DFT results

Task: estimate the LDA result for Mn2FeCoAl2 (P4mm).
Answer: mean density of states in a window of roughly ±0.4 eV centred on EF 0.837 states/eV per atom, spin polarization near the Fermi level -0.99 % and max. atomic spin moment ms 1.902 μ_B

Q: What does LDA give for TaMo3Se8 (Pm)?
A: The mean density of states in a window of roughly ±0.4 eV centred on EF is 0.324 states/eV per atom.

Task: estimate the r²SCAN result for cobalt at the nickel position (Co_Ni) in YNiSi (I41md) (1 in 10).
Answer: mean density of states in a window of roughly ±0.4 eV centred on EF 0.687 states/eV per atom

Q: What does vdW-DF3-opt2 give for CaIrNiP2 (I-4m2)?
A: The mean density of states in a window of roughly ±0.4 eV centred on EF is 0.608 states/eV per atom.

Q: What does r²SCAN+rVV10+SOC give for arsenic at the germanium position (As_Ge) in Cr3Ge (Pm-3n) (1 in 8)?
A: The mean density of states in a window of roughly ±0.4 eV centred on EF is 0.723 states/eV per atom.

Q: What does mBEEF give for rhodium at the tin position (Rh_Sn) in NiAs-type SnCu (P63/mmc) (1 in 16)?
A: The mean density of states in a window of roughly ±0.4 eV centred on EF is 0.363 states/eV per atom.

Task: estimate the r²SCAN result for Ni15In4Sn (P4/mmm).
Answer: mean density of states in a window of roughly ±0.4 eV centred on EF 0.722 states/eV per atom, spin polarization near the Fermi level -48.16 % and max. atomic spin moment ms 0.360 μ_B

Q: What does PBEsol give for a neutral Mg vacancy (12-fold site) in Mg2ZrRh (P4mm) (32-atom cell)?
A: The mean density of states in a window of roughly ±0.4 eV centred on EF is 0.716 states/eV per atom.